Calculated properties

Formula; Space group; Theory; Remark; Formation energy per atom [eV per atom]
Janus SnSSe; P3m1, #156; PBE+D3(BJ); -; -0.44
SnMg₂SrH₈; P3̄m1, #164; LDA; -; -0.08
VCr₂MnO₈; C2/m, #12; PBE+U; -; -2.00
ordered InSbSe₀.₅Te₂.₅; R3m, #160; optB88-vdW; doubtful: it includes the strain energy of another functional's geometry; -0.21
Li₂H₂PCl; Pm, #6; PET-OMat-S (machine-learned potential); -; -0.69
Ag₄ScMg₃; Im3̄m, #229; PBE; -; -0.22
Al₂InSb₃; P3m1, #156; PBE; doubtful: it includes the strain energy of another functional's geometry; 0.22
NbW3S8; P-6m2; MACE-MPA-0 (machine-learned potential); doubtful: it includes the strain energy of another functional's geometry; -0.85